Simulation summary

According to r²SCAN, KRbI2O6 (space group Pm) has a directionally averaged hole effective mass (harmonic mean) of 0.665 m_0 and a frequency of the highest optical mode at Γ in the computed cell of 800.0 cm⁻¹.
According to HSE, CoRuAu2 intermetallic (space group #119) (cell parameters taken from RuRhAu2) has a lowest optical-branch frequency at the BZ center (negative for an imaginary mode) of 103.2 cm⁻¹.